Simulation summary

The (010) surface of Sc7Pd2Te2 [Imm2] was studied in r2SCAN, where its specific surface energy equals 0.88 J m⁻². Within r2SCAN, the (10-10) surface plane of In2Te [P-3m1] is found to have a specific surface energy of 0.25 J m⁻². Within r2SCAN, the (310) surface of RbAu3Ga2 [Pnma] is found to have a specific surface energy of 0.62 J m⁻². Within PBEsol, the (0001) surface plane of Sr5Bi3 [P6_3/mcm] is found to have a specific surface energy of 0.46 J m⁻². The (001) surface plane of In2WO6 [P2_12_12_1] was studied in r2SCAN, where its specific surface energy equals 1.30 J m⁻². The (001) surface plane of Ta3Si [P4_2/n] was studied in PBEsol, where its specific surface energy equals 2.93 J m⁻². The (10-10) surface plane of Sc5Pt3 [P6_3/mcm] was studied in r2SCAN, where its specific surface energy equals 1.40 J m⁻². The (201) surface of C12N2F10 [C2/c] was studied in r2SCAN+rVV10, where its specific surface energy equals 0.13 J m⁻². The (321) surface of Nb6OsPt [Pm-3] was studied in r2SCAN, where its specific surface energy equals 2.83 J m⁻². Within r2SCAN, the (21-30) surface plane of GdPt2Sn [P6_3/mmc] is found to have a specific surface energy of 1.34 J m⁻². Within r2SCAN, the (101) surface plane of ordered In0.75Al0.25P [I-42m] is found to have a specific surface energy of 1.03 J m⁻². Within r2SCAN, the (101) surface plane of TiNbIr2 [P4/mmm] is found to have a specific surface energy of 2.38 J m⁻². Within r2SCAN, the (112) surface of CsAg3Cu4Al8Te16 [I-4] is found to have a specific surface energy of 0.19 J m⁻². Within r2SCAN+rVV10, the (011) surface plane of Cu2GaTe3 [Imm2] is found to have a specific surface energy of 0.54 J m⁻². Within r2SCAN+rVV10, the (13-2) surface plane of ditungsten trinitride [Cm] is found to have a specific surface energy of 2.95 J m⁻². Within r2SCAN, the (001) surface plane of In5As3Se3 [Cm] (remark: may be polar) is found to have a specific surface energy of 0.58 J m⁻².